Calculated properties

r²SCAN+rVV10 predicts that Ce:ZrO$_2$ in the antipolar Pbca phase, 6.25 cation% Ce (polar-phase (001) in-plane lattice, ε$_∥$ = +1%, this phase in its lowest-energy epitaxial orientation, single quasirandom Zr$_{30}$Ce$_2$O$_{64}$ supercell) has a CN_eff(Ce) of 6.8, a mean Ce bond length of 2.272 Å, a CN_eff(Zr) of 6.8, a mean Zr bond length of 2.159 Å, a CN_eff(O) of 3.4 and a mean O bond length of 2.162 Å.
r²SCAN+rVV10 predicts that Hf$_{0.5}$Zr$_{0.5}$O$_2$:Ce (6.25 cat%) in the monoclinic P21/c phase (polar-phase (111) in-plane lattice, ε$_∥$ = +2%, this phase in its lowest-energy epitaxial orientation, single quasirandom Hf$_{15}$Zr$_{15}$Ce$_2$O$_{64}$ supercell) has a CN_eff(Ce) of 6.6, a mean Ce bond length of 2.251 Å, a CN_eff(Hf) of 6.7, a mean Hf bond length of 2.130 Å, a CN_eff(Zr) of 6.7 and a mean Zr bond length of 2.142 Å.